Computed values

vdW-DF-cx run on Ta3NbW2Mo2 (Pmm2) (remark: doubtful: it includes the strain energy of another functional's geometry) finished: ΔEf = -0.13 eV atom⁻¹
WC run on LiZn2GaS4 (I-42m, no. 121) (remark: doubtful: it includes the strain energy of another functional's geometry) finished: ΔEf = -0.95 eV atom⁻¹
PET-OMat-S (machine-learned potential) run on Pb2CdSnTe4 (R3m) finished: ΔEf = -0.35 eV atom⁻¹
HSE06 run on Ta2IrAl3 (P6_3/mmc, no. 194) finished: ΔEf = -0.69 eV atom⁻¹
RPA@r2SCAN run on MgB2C2 (I4/mcm, no. 140) finished: ΔEf = -0.09 eV atom⁻¹
HSE06 run on CaLa2PtO (P4/mmm, no. 123) (remark: doubtful: it includes the strain energy of another functional's geometry) finished: ΔEf = -1.51 eV atom⁻¹
OFR2 run on TiAg2 (Cmcm) (remark: not the ground state; doubtful: it includes the strain energy of another functional's geometry) finished: ΔEf = 0.01 eV atom⁻¹
r2SCAN run on ZnIn2S2Se2 (P1, no. 1) finished: ΔEf = -0.79 eV atom⁻¹
HSE06 run on TiMo5 (C2/m) (remark: doubtful: it includes the strain energy of another functional's geometry) finished: ΔEf = -0.11 eV atom⁻¹
r2SCAN run on ordered In0.75Al0.25Sb (Amm2, no. 38) finished: ΔEf = -0.24 eV atom⁻¹
PBEsol run on Pt2Zn2Ge (P-3m1, no. 164) finished: ΔEf = -0.38 eV atom⁻¹
rSCAN run on CsLuSTe (R3m, no. 160) (remark: doubtful: it includes the strain energy of another functional's geometry) finished: ΔEf = -1.77 eV atom⁻¹